Simulation summary

| Formula | Symmetry | Theory | Electronic permittivity by r2SCAN |
|---|---|---|---|
| Ga$_{5}$O$_{6}$N | C2/m | DFT (r2SCAN) | 4.00 |